Simulation summary

Within r2SCAN ΔSCF on r2SCAN+rVV10 geometries, an Al atom (bonded to 2 C and Cl, and to F of the surface) of intact adsorbed AlMe2Cl on amorphous Al2O3 with 7.2 F atoms/nm² (0.90 nm⁻² coverage) (remark: its lab check passed, but had no case like this; one small patch, and a learned potential made the glass; the surface is metastable, as it has a lower form; a bond of the surface opens) is found to have a core-level Al 2p3/2 binding-energy shift (relative to the substrate's own line) of -1.10 eV, an initial-state part of the Al 2p3/2 shift (relative to the substrate's own line) of -1.31 eV and a final-state (screening) part of the Al 2p3/2 shift (relative to the substrate's own line) of 0.21 eV.